First-principles data

compound & symmetry & system & functional & remark & result \\
\hline
Bi$_3$B$_5$O$_{12}$ & Pnma & Pb on the Bi site ($\mathrm{Pb_{Bi}}$), site 4c at 0.04 0.25 0.19, in the growth that favours it most & r2SCAN+rVV10 with HSE06 band edges & further charges may be stable & defect formation energy at mid-gap -0.04 eV \\
cubic yttrium oxide & - & H–F defect pair ($\mathrm{H_{i}}$–$\mathrm{F_{O}}$) & DFT-HSE06 & - & metastable double donor level (+2/+1) above E$_v$ 4.90 eV; metastable double donor level (+2/+1) below E$_c$ 0.76 eV; metastable donor level (+1/0) above E$_v$ 1.41 eV; metastable donor level (+1/0) below E$_c$ 4.25 eV \\